{"compound": "NbNa3S2Se2", "space_group": "Fmm2", "system": "point defect Nb(Na)^{0} (14-fold site), 32-atom cell, from the pure elements", "method": "r²SCAN", "formation energy [eV]": 3.11}
{"compound": "In2YBa", "space_group": "P4/mmm", "system": "point defect Y(In)^{0}, 32-atom cell, from the pure elements", "method": "r²SCAN", "formation energy [eV]": 1.59}
{"compound": "Pb8Se3Te5", "space_group": "Pmm2", "system": "point defect V(Pb)^{0} (site 2 of 6), 32-atom cell, from the pure elements", "method": "r2SCAN+rVV10", "formation energy [eV]": 2.19}
{"compound": "Y2TeS", "space_group": "P63/mmc", "system": "point defect V(S)^{0}, 32-atom cell, from the pure elements", "method": "GGA-PBEsol", "formation energy [eV]": 5.02}
{"compound": "YZn2Al2", "space_group": "I4/mmm", "system": "neutral Al vacancy, 25-atom cell, from the pure elements", "method": "HSE", "remark": "doubtful: it includes the strain energy of another functional's geometry", "formation energy [eV]": 1.64}
{"compound": "Ba2PdZn3Ga4", "space_group": "P-4m2", "system": "neutral Zn vacancy (4-fold site), 30-atom cell, from the pure elements", "method": "r²SCAN", "formation energy [eV]": 0.94}
{"compound": "NiIr2ScB", "space_group": "P4/mmm", "system": "point defect B(Ni)^{0}, 30-atom cell, from the pure elements", "method": "r²SCAN", "formation energy [eV]": 0.26}
{"compound": "Zr2Se3Te", "system": "point defect V(Zr)^{0} (next to 5 Se and 1 Te) in a sheet, 24-atom cell, from the pure elements", "method": "PET-OMat-S (machine-learned potential)", "formation energy [eV]": 5.19}
{"compound": "GaV8C4", "space_group": "P-1", "system": "point defect Ga(V)^{0} (site 1 of 4), 26-atom cell, from the pure elements", "method": "r²SCAN", "formation energy [eV]": 2.50}
{"compound": "HfFe5", "space_group": "F-43m", "system": "neutral Hf-on-Fe antisite (16-fold site), 24-atom cell, Fe-rich", "method": "r2SCAN+rVV10", "remark": "doubtful: it includes the strain energy of another functional's geometry", "formation energy [eV]": 0.13}
{"compound": "Ba7Al4Ge9", "space_group": "Fmm2", "system": "neutral Ba vacancy (13-fold site), 40-atom cell, from the pure elements", "method": "r²SCAN", "formation energy [eV]": 2.52}
{"compound": "Al7Ag5", "space_group": "Pm", "system": "point defect V(Ag)^{0} (site 2 of 5), 24-atom cell, Al-rich", "method": "PET-MAD-S 1.6 (machine-learned potential)", "formation energy [eV]": 0.66}
{"compound": "Sn3InAu6", "space_group": "Cmc21", "system": "point defect V(Sn)^{0} (5-fold site), 40-atom cell, from the pure elements", "method": "r²SCAN", "formation energy [eV]": 0.76}
{"compound": "Cu3La4S4O4", "space_group": "Fmm2", "system": "point defect V(O)^{0} (site 1 of 2), 30-atom cell, from the pure elements", "method": "HSE", "remark": "doubtful: it includes the strain energy of another functional's geometry", "formation energy [eV]": 2.19}
{"compound": "PdRh3Sr2Ge4", "space_group": "P-4m2", "system": "point defect Rh(Ge)^{0} (site 3 of 3), 30-atom cell, from the pure elements", "method": "PET-OMAD-S (machine-learned potential)", "formation energy [eV]": 2.14}
{"compound": "TlCsO2", "space_group": "R-3m", "system": "point defect V(Cs)^{0}, 28-atom cell, from the pure elements", "method": "r²SCAN", "formation energy [eV]": 2.83}